PET-OMAD-S (machine-learned potential) gives SnGe3SeTe3 in No. 160 an elastic constant C44 of 23.57 GPa, a Poisson's ratio (Hill average) of 0.297, a longitudinal speed of sound in a polycrystal of 3.099 km/s, a transverse speed of sound in a polycrystal of 1.664 km/s and an elastic Debye temperature of 186.6 K. GGA-PBEsol predicts that Cs2Li3At5 in No. 12 (+3.6% biaxial strain parallel to (100)) has a lowest optical phonon at the zone centre (negative if imaginary) of 20.52 cm⁻¹.